Calculated properties

With r2SCAN meta-GGA, we obtain for the F-43m phase of BAs with Be-for-B substitution at 3.12% of the B positions (doping level 1.1×10²¹ cm⁻³) (periodic charge-neutral doping, pristine r2SCAN lattice constants, SOC not included) (remark: not checked against measurements) a hole–dopant scattering potential (rms matrix element × cell volume) for states 0.66 Å⁻¹ apart and 0.48 eV from the band edge of 56 eV Å³.

Calculations on AlP (F-43m) with Mg on 6.25% of the Al sites (1.5×10²¹ cm⁻³) (periodic array of neutral dopants, at the undoped r2SCAN lattice, no spin-orbit coupling) with TASK on r2SCAN geometries (remark: not checked against measurements) yield a hole–dopant scattering potential (rms matrix element × cell volume) for states 0.81 Å⁻¹ apart and 0.16 eV from the band edge of 71 eV Å³.

With LAK on r2SCAN geometries, we obtain for N-site-doped GaN (P63mc, [Sn]/([Sn]+[N]) = 2.78%, N_Sn = 1.2×10²¹ cm⁻³) (periodic charge-neutral doping, pristine r2SCAN lattice constants, SOC not included) (remark: not checked against measurements) a hole–dopant scattering potential (rms matrix element × cell volume) for states 0.61 Å⁻¹ apart and 0.17 eV from the band edge of 60 eV Å³.

With r2SCAN meta-GGA, we obtain for Mg-substituted InAlP2 (P-4m2, 12.5% of the Al sublattice, dopant concentration 1.4×10²¹ cm⁻³) (ordered alloy, periodically repeated neutral dopants, lattice constants fixed at the undoped r2SCAN values, no SOC) (remark: not checked against measurements) a hole–dopant scattering potential (rms matrix element × cell volume) for states 0.78 Å⁻¹ apart and 0.21 eV from the band edge of 38 eV Å³.

Calculations on CdTe (F-43m) with As replacing 6.25% of the Te atoms (9.0×10²⁰ cm⁻³) (ordered doping with neutral centers, lattice parameters constrained to undoped r2SCAN+rVV10 values, excluding spin-orbit coupling) with LAK on r2SCAN geometries (remark: not checked against measurements) yield a hole–dopant scattering potential (rms matrix element × cell volume) for states 0.68 Å⁻¹ apart and 0.19 eV from the band edge of 97 eV Å³.

With TASK on r2SCAN geometries, we obtain for GaSb (F-43m) with Zn on 3.12% of the Ga sites (5.5×10²⁰ cm⁻³) (periodic array of neutral dopants, at the undoped r2SCAN+rVV10 lattice, no spin-orbit coupling) (remark: not checked against measurements) a hole–dopant scattering potential (rms matrix element × cell volume) for states 0.52 Å⁻¹ apart and 0.30 eV from the band edge of 50 eV Å³.

With LAK on r2SCAN geometries, we obtain for ZnTe (F-43m) with Na on 3.12% of the Zn sites (5.6×10²⁰ cm⁻³) (periodic array of neutral dopants, at the undoped r2SCAN+rVV10 lattice, no spin-orbit coupling) (remark: not checked against measurements) a hole–dopant scattering potential (rms matrix element × cell volume) for states 0.52 Å⁻¹ apart and 0.21 eV from the band edge of 62 eV Å³.

With LAK on r2SCAN geometries, we obtain for BAs (F-43m) with Si replacing 1.56% of the As atoms (5.7×10²⁰ cm⁻³) (periodic charge-neutral doping, pristine r2SCAN lattice constants, SOC not included) (remark: not checked against measurements) a hole–dopant scattering potential (rms matrix element × cell volume) for states 0.57 Å⁻¹ apart and 0.35 eV from the band edge of 27 eV Å³.

Calculations on GaSb (F-43m) with Hg on 3.12% of the Ga sites (5.5×10²⁰ cm⁻³) (periodic array of neutral dopants, at the undoped r2SCAN+rVV10 lattice, no spin-orbit coupling) with TASK on r2SCAN geometries (remark: not checked against measurements) yield a hole–dopant scattering potential (rms matrix element × cell volume) for states 0.52 Å⁻¹ apart and 0.30 eV from the band edge of 110 eV Å³.

With r2SCAN meta-GGA, we obtain for crystalline silicon (Fd-3m) doped to 1.5×10²¹ cm⁻³ with substitutional beryllium (3.12 atomic percent) (periodic charge-neutral doping, pristine r2SCAN lattice constants, SOC not included) (remark: not checked against measurements) a hole–dopant scattering potential (rms matrix element × cell volume) for states 0.82 Å⁻¹ apart and 0.32 eV from the band edge of 120 eV Å³.

With TASK on r2SCAN geometries, we obtain for BAs (F-43m) with Si on 3.12% of the As sites (1.1×10²¹ cm⁻³) (periodic array of neutral dopants, at the undoped r2SCAN lattice, no spin-orbit coupling) (remark: not checked against measurements) a hole–dopant scattering potential (rms matrix element × cell volume) for states 0.66 Å⁻¹ apart and 0.48 eV from the band edge of 45 eV Å³.